Computed values

[r2SCAN+rVV10] HfSiO4 in the amorphous state, reaction Hf-O + H2S → Hf-SH + H-O of one molecule with one Hf-O bond, at one 2.02 Å bond picked as typical, with the attacked Hf bonded to 6 O, and the leaving O to 3 Hf at angles of 113° and 147° to the bond, before the molecule comes (remark: a learned potential made the glass): partial charge of the attacked hafnium from Bader analysis = 2.65 e, net atomic charge of the leaving O from Bader analysis = -1.32 e
[r2SCAN] non-crystalline In-Ga oxide of metal composition In:Ga = 3:1, In atom (bonded to 6 O and 1 H; to 6 O without the defect; 2.07 Å from the defect) at an O vacancy holding two H (charge +2; as one H on metal and a hydroxyl; the missing O was bonded to 3 In and 1 Ga; nearest metals In at 2.1 Å, Ga at 2.2 Å, In at 2.2 Å, In at 2.5 Å and In at 3.4 Å) (remark: not checked against measurements; a learned potential made the glass; without the cell's charged background, about 0.2 eV higher per unit of positive charge; with the core hole its sign may differ): In 1s XPS binding energy shift (initial-state approximation) referenced to the mean of all In sites in the defect-free film = 0.66 eV, In 1s binding energy shift without final-state effects, relative to the same atom in the absence of the defect = 0.70 eV
[HSE06] AsGa, oxygen–vacancy complex (O_{As}–V_{As}), net spin 1 μB at charge +1 and 0 μB at charge 0, in a metastable form at charge +1 (remark: one charge is never the lowest (negative U)): (+/0) defect level above the top of the valence band = 0.35 eV, (+/0) defect level below the bottom of the conduction band = 1.01 eV
[r2SCAN] amorphous mixed oxide of indium, gallium and zinc in the atomic proportions 5:1:3, Zn atom (bonded to 5 O; 3.33 Å from the defect) at an O vacancy holding one H (charge +1; as H on metal; the missing O was bonded to 2 In and 2 Zn; nearest metals Zn at 1.8 Å, In at 2.2 Å, In at 2.2 Å, Zn at 2.9 Å and Zn at 3.5 Å) (remark: not checked against measurements; a learned potential made the glass; without the cell's charged background, about 0.2 eV higher per unit of positive charge; with the core hole its sign may differ): Zn 1s XPS binding energy shift (initial-state approximation) referenced to the mean of all Zn sites in the defect-free film = -0.06 eV, Zn 1s binding energy shift without final-state effects, relative to the same atom in the absence of the defect = -0.04 eV
[r2SCAN+rVV10//rev-vdW-DF2] reaction Ni(dmap)2* → Ni(CH3N(CH3)CH2C(CH3)O)(dmap)* + H* on Ni/Si-terminated NiSi(010) (axes b < a < c), dmap: 1-dimethylamino-2-propoxide (remark: the same calculation in rev-vdW-DF2 missed its lab check; a much lower path may exist): ETS − EIS, with the adsorbed reactant as initial state = 1.49 eV, energy of the activated complex relative to the reactant in the gas phase = -2.52 eV
[rev-vdW-DF2] PH3 on unpassivated TaC(100), coverage 0.78 per nm², intact: shortest bond from adsorbate P to surface Ta = 2.62 Å
[r2SCAN ΔSCF on r2SCAN+rVV10 geometries] bare, unpassivated (1-102) surface of the α polymorph of Al2O3, Cl atom (bonded to Hf, and to Al of the surface; one of 3 alike) of intact adsorbed HfCl4, coverage 0.82 per nm² (remark: not checked against measurements): chemical shift ΔEb of the chlorine 2p3/2 binding energy relative to chlorine bonded to hafnium in HfCl4 vapour = -1.76 eV, initial-state component of the Cl 2p3/2 binding energy shift with respect to Cl bound to Hf in gaseous HfCl4 = -0.81 eV, final-state component ΔE_final of the Cl 2p3/2 shift from Cl bonded to Hf in HfCl4 gas = -0.95 eV
[PBEsol ΔSCF on r2SCAN+rVV10 geometries] (NH2 + H)/GaN(10-10) (one Ga-NH2 bond per top Ga, one N-H bond per top N), Ga atom (in CH5GaN; bonded to N and C, and to 2 N of the surface) of the adsorbed product of the step N-GaMe2* + NH3 → N-GaMe(NH2)* + CH4 (earlier: GaMe3 binds at N-H and loses Me as CH4), coverage 1.01 per nm² (remark: its lab check passed, but had no case like this; the product may have lower forms): Ga 2p3/2 BE shift from the substrate signal = 0.11 eV
[rev-vdW-DF2] HCHO* → CH2* + O* on Mo(110) precovered with 6.2 I/nm², 1.12 nm² cell (remark: this method missed its lab check on clean surfaces' barriers; any barrier to entering the layer is left out): energy of the activated complex relative to the reactant in the gas phase = -1.04 eV
[r2SCAN] amorphous mixed oxide of indium, gallium and zinc in the atomic proportions 1:1:2, In atom (bonded to 5 O; to 6 O without the defect; 2.39 Å from the defect) at an O vacancy (charge +2; the missing O was bonded to 1 In and 2 Ga; nearest metals Ga at 1.8 Å, In at 2.4 Å, Ga at 2.7 Å, Ga at 3.2 Å and In at 3.6 Å) (remark: not checked against measurements; a learned potential made the glass; without the cell's charged background, about 0.2 eV higher per unit of positive charge; with the core hole its sign may differ): In 1s XPS binding energy shift (initial-state approximation) referenced to the mean of all In sites in the defect-free film = 0.04 eV, In 1s binding energy shift without final-state effects, relative to the same atom in the absence of the defect = 0.36 eV
[HSE06 on r2SCAN geometries] amorphous mixed oxide of indium, gallium and zinc in the atomic proportions 1:3:2, O atom (bonded to 2 Ga and 1 Zn; 3.23 Å from the defect) at an O vacancy with one H 3.6 Å away (charge -1; as H on metal; the missing O was bonded to 1 Ga and 3 Zn; the metals nearest to the vacant site are Zn at 1.2 Å, Ga at 1.6 Å, Zn at 2.4 Å, Ga at 3.0 Å and Ga at 3.5 Å) (remark: such values missed their lab check; a learned potential made the glass; metals trap two of the electrons, and in HSE06 such forms are almost never as stable as charge +1; the sign means little, as η is near 1): ¹⁷O quadrupolar coupling constant C_Q = -5.64 MHz
[r2SCAN+rVV10] BSG (Si30B8O72, B:Si = 4:15), reaction B-O + H2 → B-H + H-O of one molecule with one B-O bond, at one 1.37 Å bond picked as typical, with the attacked B bonded to 3 O, and the leaving O to 1 B and 1 Si at an angle of 118° to the bond, with the molecule beside it, before it reacts (remark: the glass is a bond-switching model): partial charge of the attacked boron from Bader analysis = 2.43 e, net atomic charge of the leaving O from Bader analysis = -1.62 e, partial charge (Bader) on the attacking H of the molecule = -0.01 e, net atomic charge of the transferred H from Bader analysis = 0.01 e
[rev-vdW-DF2] bare Si(001)-2×1, band of the bend of OH bonded to Ge (one mode per cell) at the reacting site after the step H2O(g) → OH* + H* (at neighbouring atoms of two dimers in one row (bare Ge and bare Ge)), 2.4 nm² cell (remark: not checked against measurements; the product may have lower forms): surface-normal component of the infrared intensity per cell = 30 km/mol
[r2SCAN] cubic CdSe in F-43m, decohesion between adjacent (110) planes, cut between atomic planes 2.17 Å apart, with Cd and Se outermost on both sides: tensile stress across the cleavage plane when rigidly opened by 0.15 Å = 4.51 GPa, tensile stress across the cleavage plane when rigidly opened by 0.3 Å = 7.02 GPa, tensile stress across the cleavage plane when rigidly opened by 0.45 Å = 8.17 GPa, tensile stress across the cleavage plane when rigidly opened by 0.6 Å = 8.39 GPa, tensile stress across the cleavage plane when rigidly opened by 0.8 Å = 7.84 GPa, tensile stress across the cleavage plane when rigidly opened by 1.05 Å = 6.52 GPa
[HSE06] cubic S3SeZn4 in P-43m, titanium interstitial (Ti_{i}), an ordered alloy (remark: a lower state may be missing; a charge may not be stable; a further charge may be stable; this method missed its lab check): most positive thermodynamically stable charge state = 3 e
[rev-vdW-DF2//r2SCAN+rVV10] OH-terminated α-cristobalite SiO2(101), 4.9 single SiOH/nm², reaction O-Fe(C5H5)* + O3 → O-Fe(C5H5O3)* (oxidant's insertion; following O-H* + FeCp2 → O-Fe(C5H5)* + CpH; the grafted Fe is bonded to one O and one OH of the surface), 1.63 nm² cell (remark: not checked against measurements): adsorption energy before reaction (negative if bound) = -0.78 eV, energy of reaction, from isolated reactants to product = -1.21 eV, energy of the product at the best site found, relative to the separated reactants = -1.65 eV
[ωB97M-V//ωB97X-D3(BJ)] gas-phase dissociation Zr(NMe2)3(SMe)⁻ → Zr(NMe2)2(SMe) + NMe2⁻ (remark: not checked against measurements): E_diss at 0 K = 3.42 eV
[r2SCAN] monoclinic ZrO2 in P21/c, C on O's site next to Nb on Zr's site, in its lowest form at each charge (remark: its two charges lie on unlike sites or axes; not checked against measurements): (3+/−) defect level above the top of the valence band = 1.93 eV, ∂(ε(+3/-1) − E_VBM)/∂P = 4 meV/GPa, pressure coefficient of the (+3/-1) transition level relative to the conduction band, as depth below the CBM = -4 meV/GPa
[DD-RSH-CAM] ceria (CeO2) in Fm-3m, selenium on the oxygen site (Se_{O}): nearest-neighbour distance dNN of Se (neighbour: O), charge +6 = 1.71 Å, displacement of Se from the lattice site in charge state +6 = 2.03 Å, nearest-neighbour distance dNN of Se (neighbour: Ce), charge 0 = 2.64 Å, displacement of Se from the lattice site in charge state 0 = 0.00 Å
[optB86b-vdW on r2SCAN geometries] cubic AlRh in Pm-3m, cobalt diffusion by exchange with a vacancy, on Rh's site, paired with a vacancy of Rh (remark: not checked against measurements): solute–vacancy binding energy (positive = attractive) = 0.06 eV
[r2SCAN+rVV10] GeSe in the amorphous state, one H2O molecule, at one cell's lowest site, centred 2.63 Å from the nearest atom of the undisturbed glass, closest contact H to Se 2.17 Å, at rest (remark: a learned potential made the glass): 7th highest harmonic frequency from the guest-only partial Hessian = 280 1/cm, 8th highest harmonic frequency from the guest-only partial Hessian = 200 1/cm, 9th highest harmonic frequency from the guest-only partial Hessian = 170 1/cm
[HSE06//r2SCAN+rVV10] Ge(111) whose top Ge atoms each carry one H, after 21.7 O per nm² have adsorbed, reaction O(g) → O(surface), 1.25 nm² cell (remark: r2SCAN+rVV10 missed its lab check on metals; a rebuilt layer, which a real surface needn't reach): mean differential reaction energy over the range from zero to this coverage = -5.20 eV
[rev-vdW-DF2] reaction ZrCpCl3* → ZrCl3* + (Cp)* on Si-terminated ZrSi2(021) (axes c < a < b) (remark: this method puts whole depositions too far uphill): reaction energy relative to isolated adsorbed species, without coadsorbate interactions = 0.04 eV
[r2SCAN with HSE06 band edges] cubic Al3GaP4 in P-43m, potassium on the aluminum site (K_{Al}), an ordered alloy: most positive thermodynamically stable charge state = 1 e, lowest value of q among the stable charge states = -2 e
[r2SCAN on HSE06 geometries] MgO, boron–fluorine complex (B_{Mg}–F_{O}), charge -1, spin 1/2, about Cs symmetry, nucleus: O with 5 Mg at 1.95 to 2.06 Å, 2.56 Å from the atom with the most spin, mean of 2 alike (remark: in a test radical the isotropic part was over 25% off the all-electron value): isotropic hyperfine parameter a for ¹⁷O = -20.5 MHz, anisotropic ¹⁷O hyperfine coupling constant b (A∥ = a + 2b) = -3.42 MHz
[DD-r2SCAN] zinc-blende SZn in F-43m, chromium on the zinc site (Cr_{Zn}), in its lowest form at each charge (remark: not checked against measurements): relaxation volume in charge state 0 = 4.5 Å3, lowest (most negative or least positive) strain derivative of the formation energy among defect orientations, (001) biaxial tension, q = 0 = -63 meV/%, upper bound over defect orientations of the formation energy change per unit tensile biaxial strain in the (001) plane, defect charge 0 = 5 meV/%, minimum ∂E_form/∂ε over orientations, uniaxial tension along [110] with lateral relaxation, charge state 0 = -32 meV/%, rate of change of the formation energy with uniaxial-stress tensile strain along [110], q = 0, highest value over orientations = 2 meV/%
[PBEsol on HSE06 geometries] monoclinic HfO2, niobium–hydrogen complex (Nb_{Hf}–H_{i}), charge +1, spin 1/2, about C1 symmetry, nucleus: H with 1 O at 0.98 Å and 1 Nb at 2.33 Å, part of the defect, 2.33 Å from the atom with the most spin: A_iso(¹H) = 17.0 MHz, axial component b of the ¹H hyperfine tensor (with A∥ = a + 2b) = 5.02 MHz, Voronoi spin population of the atom = 0.020 electrons
[binary-encounter-Bethe (BEB) theory on Hartree-Fock orbitals with an ωB97M-V threshold] gaseous FeCpEt(CO)2, name: dicarbonyl(cyclopentadienyl)(ethyl)iron (remark: not checked against measurements): maximum total EI cross section = 23.8 Å², electron kinetic energy at the ionisation cross-section peak (E_peak) = 86 eV
[ωB97M-V//ωB97X-D3(BJ)] gas-phase ligand-exchange reaction TaHCl4 + SiH4 → TaH2Cl3 + SiH3Cl (remark: not checked against measurements): activation enthalpy ΔH‡ at 298 K for the singlet pathway from isolated reactants = 85.0 kJ mol⁻¹
[RPBE ΔSCF on r2SCAN+rVV10 geometries] clean Co(0001), C atom (bonded to 2 H, C and Al; C-C 1.53 Å, C-Al 2.03 Å) of intact adsorbed AlEt3, coverage 1.19 per nm² (remark: its lab check passed, but had no case like this; partly dissociated, with a bond stretched by over 18%; at best metastable, as a reacted form is lower): EB(C 1s) (EF = 0, calibrated to one experimental line) = 283.23 eV
[LC-ωPBE-D3(BJ)/SMD//B3LYP-D4] HF2⁻-induced Si-O bond cleavage of the Si(CF3)(OH)2-OSiH3 cluster (low-k film or silane monolayer model) in aqueous solution, 3 further explicit waters, etchant at 1 mol/L, associative path (remark: this method missed its lab check): Δ‡G at 25 °C (greatest increase from the reactants or any preceding local minimum) = 33.6 kJ mol⁻¹, base-10 logarithm of the per-bond Eyring rate in s⁻¹ at 25 °C and an etchant concentration of 1 mol L⁻¹ = 6.9
[harmonic transition-state theory on r2SCAN+rVV10//rev-vdW-DF2] elementary step IrCl(CO)3* → Ir(CO)3* + Cl* on the H-precovered (10.2 per nm²) Si-terminated IrSi(011) surface, axes b < a < c, 1.57 nm² cell (remark: the same calculation in rev-vdW-DF2 missed its lab check on clean surfaces' barriers; the layer rearranges into a higher form than its reference, and a lower one may exist; may be too fast, as any rise to the separated fragments isn't counted): log10(kf/s⁻¹) at 200 °C = 6.2, log10(kf/s⁻¹) at 300 °C = 7.1, log10(kf/s⁻¹) at 400 °C = 7.6